PET-MAD-S 1.6 (machine-learned potential) predicts that the (001) Nb2Sn3 surface in Cmce, No. 64 (10.6 Å thick film) has a surface energy of 1.6 J/m².

HISS gives the (100) surface of Li2PtF6 in P42/mnm (9.3 Å film) (remark: doubtful: it includes the strain energy of another functional's geometry) a surface energy of 1.3 J/m².

DFT-PBEsol gives the (010) Y6AuSe5 surface in C2/m, No. 12 (6.1 Å thick film) a surface energy of 1.1 J/m².

MACE-MPA-0 (machine-learned potential) predicts that the (110) Zr3TiMo2N6 surface in C2/m, No. 12 (8.9 Å thick film) has a surface energy of 1.2 J/m².

AM05 gives the (100) Cd3SnSe4 surface in I-42m, No. 121 (15.6 Å thick film) (remark: doubtful: it includes the strain energy of another functional's geometry) a surface energy of 0.6 J/m².

DFT-PBEsol predicts that the (100) surface of BaZnAl3 in I-4m2 (13.4 Å film) has a surface energy of 0.9 J/m².

MS-PBEl gives the (110) surface of Ta5Ru in P4/mmm (9.1 Å film) (remark: doubtful: it includes the strain energy of another functional's geometry) a surface energy of 2.7 J/m².

DFT-HSE06 gives the (11-20) CaPtAl2 surface in R3m, No. 160 (8.6 Å thick film) (remark: doubtful: it includes the strain energy of another functional's geometry) a surface energy of 1.2 J/m².